Computed values

Within HSE06, MoGeSi [P4/mmm] is found to have a density of states within about 0.2 eV of the Fermi level of 0.056 states/eV per atom. Cs<sub>2</sub>MgH<sub>4</sub> [I4/mmm] was studied in HSE06 (remark: without LO-TO splitting), where its top optical phonon equals 1037 cm-1. Within PBEsol, Ca<sub>2</sub>Au<sub>4</sub>ZnGaIn<sub>2</sub> [C222] (in the Ba<sub>2</sub>Au<sub>4</sub>ZnGaIn<sub>2</sub> lattice) (remark: without LO-TO splitting) is found to have a top optical phonon of 155 cm-1. Within r2SCAN, L12 NbRh<sub>3</sub> (biaxial ε<sub>∥</sub> = -3%, (111) plane) (remark: doubtful) is found to have an energy relative to the unstrained cell of 54.02 meV/atom. Ge<sub>3</sub>In<sub>2</sub>S<sub>6</sub> [R3m] (in the Ge<sub>3</sub>Bi<sub>2</sub>S<sub>6</sub> lattice) was studied in rVV10, where its lowest optical phonon at the zone centre (negative if imaginary) equals 21.51 cm⁻¹. NaCuS [F-43m] was studied in r2SCAN, where its hole mass (harmonic mean over directions) equals 0.459 m_e. Within OFR2, GeSi<sub>7</sub>C<sub>2</sub> [R3m] (biaxial ε<sub>∥</sub> = -3%, (0001) plane) is found to have a volume of 15.6 Å³/atom. Within r²SCAN+D3(BJ), HfZr<sub>2</sub>S<sub>2</sub>Se<sub>4</sub> [P3m1] (at a pressure of 1.5 GPa) is found to have a change in volume of -4.112 %. Within PBEsol+D3(BJ)-ATM, Be<sub>2</sub>SSe [I-42d] (at a pressure of 12 GPa) is found to have a mean electronic relative permittivity of 5.973, a long-wavelength refractive index (mean over directions) of 2.444 and a birefringence (extraordinary less ordinary index) of 0.001. BaCdPH [P6<sub>3</sub>mc] was studied in r2SCAN, where its density equals 5.030 g/cm³, its mean distance to the nearest neighbour equals 2.290 Å, its lattice constant a equals 4.456 Å, its lattice constant c equals 10.82 Å and its mean distance from the Cd site to its first shell of neighbours equals 1.900 Å. BaNbNiAs<sub>2</sub> [I-4m2] was studied in MACE-MPA-0 (machine-learned potential), where its energy of formation equals -0.72 eV/atom. Within MACE-MPA-0 (machine-learned potential), In<sub>5</sub>Al<sub>3</sub>P<sub>8</sub> [Cm] (in the In<sub>5</sub>Al<sub>3</sub>As<sub>8</sub> lattice) (remark: without LO-TO splitting) is found to have a top optical phonon of 355 cm-1. Within PET-MAD-S 1.6+D3(BJ) (machine-learned potential), KRbMg<sub>3</sub>GeP<sub>4</sub> [P2] (under uniaxial strain of -1.2% in the [001] direction) is found to have a lowest optical phonon at the zone centre (negative if imaginary) of 66.19 cm⁻¹. Hf2N2Te [Immm] was studied in MVS (remark: doubtful), where its mean electron mass equals 0.40 m_e. Within PBEsol, Hf2N2Se [Immm] is found to have an elastic Debye temperature of 342.0 K. Within LDA (VWN), Zn3Cd2In2S8 [F222] is found to have a computed smallest direct gap of 1.040 eV. CoAgSn<sub>2</sub> [P-3m1] was studied in HSE06, where its computed band gap equals 0.00 eV. Li2GaAlO4 [I-4] was studied in M06, where its computed smallest direct gap equals 6.779 eV. BaSrZnN<sub>2</sub> [I4mm] was studied in HSE06, where its computed smallest direct gap equals 1.572 eV. Within SevenNet-0 (machine-learned potential), Zr<sub>3</sub>Nb<sub>3</sub>SiAs<sub>2</sub> [P-62m] is found to have an energy of formation of -0.80 eV/atom. YTiNbIr<sub>2</sub> [I-4m2] was studied in r²SCAN+D3(BJ)-ATM, where its energy of formation equals -0.79 eV/atom. Within HSE06+D3(BJ), Ca<sub>2</sub>AsPS<sub>6</sub> [R3] is found to have a computed smallest direct gap of 3.420 eV. Within r²SCAN+D3(BJ), Nb<sub>4</sub>S<sub>3</sub>Se<sub>5</sub> [P3m1] (under uniaxial strain of +2.4% in the [1-100] direction) is found to have a density of states within about 0.4 eV of the Fermi level of 0.707 states/eV per atom, an energy relative to the unstrained cell of 5.333 meV/atom and a uniaxial stress, positive in tension of 3.293 GPa. AlInO2 [I4mm] (+1% uniaxial strain along [110]) was studied in HSE06+BSE, where its refractive index at 589 nm with excitons equals 2.485.